DFT results

compound; symmetry; system; functional; remark; result
trigonal SbTeCl; P3m1, no. 156; 2D sheet, 1 layer; TASK; -; harmonic average of the effective mass of holes over crystal directions 1.067 m_0
orthorhombic MgZnAg4Si2S8; Amm2, no. 38; -; HLE17; doubtful; harmonic average of the effective mass of holes over crystal directions 1.344 m_0
monoclinic Hf2SnS4Se2; Cm, no. 8; -; r2SCAN+D3(BJ); -; harmonic average of the effective mass of holes over crystal directions 0.966 m_0
orthorhombic ScOBr; Pmmn, no. 59; -; r2SCAN+D3(BJ)-ATM; -; harmonic average of the effective mass of holes over crystal directions 1.599 m_0
monoclinic InSeF; C2/m, no. 12; -; rev-vdW-DF2; -; harmonic average of the effective mass of holes over crystal directions 0.725 m_0
triclinic CdHgV2O6; P1, no. 1; -; rev-vdW-DF2; doubtful; harmonic average of the effective mass of holes over crystal directions 0.537 m_0
Mg4SnSe5; Imm2; -; r²SCAN; doubtful; harmonic average of the effective mass of holes over crystal directions 2.475 m_0
trigonal InGaSSe; P3m1, no. 156; 2D sheet, 4 layers; r2SCAN+D3(BJ); -; harmonic average of the effective mass of holes over crystal directions 2.901 m_0
trigonal Mg3Zn5CdSe9; P31m, no. 157; -; GGA-PBEsol; -; "harmonic average of the effective mass of holes over crystal directions 0.278 m_0; enthalpy of mixing ΔH_mix from the P3m1 end members MgCd2Se3 and MgZn2Se3 1.344 meV atom⁻¹"
KClF6; R-3; -; GGA-PBEsol; -; "harmonic average of the effective mass of holes over crystal directions 3.815 m_0; Hill shear modulus 7.55 GPa; E_Hill 19.46 GPa; C11 23.95 GPa; C12 9.45 GPa"
monoclinic Ba3In2As2P2; Cm, no. 8; -; r²SCAN; -; "harmonic average of the effective mass of holes over crystal directions 0.413 m_0; enthalpy of mixing ΔH_mix from the C2/m end members Ba3In2As4 and Ba3In2P4 2.495 meV atom⁻¹"
Ba8Zn3HgAs2P6; P1; -; GGA-PBEsol; doubtful: the gap is so narrow that the bands may be inverted; harmonic average of the effective mass of holes over crystal directions 0.244 m_0
monoclinic CaSnGe3O9; C2, no. 5; -; GGA-PBEsol; doubtful; harmonic average of the effective mass of holes over crystal directions 3.644 m_0
tetragonal Ca2Pb2TeS3; I4/mmm, no. 139; -; r²SCAN; -; "harmonic average of the effective mass of holes over crystal directions 0.172 m_0; Hill shear modulus 25.34 GPa; E_Hill 65.46 GPa; enthalpy of mixing ΔH_mix from the P4/mmm end members CaPbTe2 and CaPbS2 67.97 meV atom⁻¹; VRH Poisson's ratio 0.292; longitudinal wave velocity of the polycrystalline aggregate 3.982 km s⁻¹"
orthorhombic Ba4SbAsH2; Imma, no. 74; -; mBEEF; -; harmonic average of the effective mass of holes over crystal directions 0.465 m_0
monoclinic AuTlBr4; C2/m, no. 12; -; r²SCAN; doubtful; harmonic average of the effective mass of holes over crystal directions 1.228 m_0
monoclinic Sn5S6Se4; C2/m, no. 12; -; LDA; -; harmonic average of the effective mass of holes over crystal directions 0.686 m_0
tetragonal Zr2Ni2GaSb; I-42d, no. 122; -; GGA-PBEsol; doubtful; harmonic average of the effective mass of holes over crystal directions 0.712 m_0
monoclinic InAlGaP2As; C2, no. 5; -; optB88-vdW; -; harmonic average of the effective mass of holes over crystal directions 0.195 m_0
monoclinic NaTaBr6; C2/m, no. 12; 2D sheet, 2 layers; HISS+SOC; doubtful; harmonic average of the effective mass of holes over crystal directions 2.667 m_0
La3MnInS7; P63; -; r2SCAN+rVV10; not the ground state; "harmonic average of the effective mass of holes over crystal directions 2.730 m_0; largest local magnetic moment (spin contribution) 4.405 Bohr magnetons"
monoclinic Tl2Cu2HfSe4; C2/m, no. 12; -; r2SCAN+rVV10+SOC; doubtful; harmonic average of the effective mass of holes over crystal directions 0.751 m_0
monoclinic CsRbH2Br3Cl; C2, no. 5; -; SCAN+rVV10; -; "harmonic average of the effective mass of holes over crystal directions 1.164 m_0; enthalpy of mixing ΔH_mix from the I422 end members CsRbH2Cl4 and CsRbH2Br4 -2.138 meV atom⁻¹"
orthorhombic Hf3SiO8; Immm, no. 71; -; r2SCAN+rVV10; -; harmonic average of the effective mass of holes over crystal directions 1.703 m_0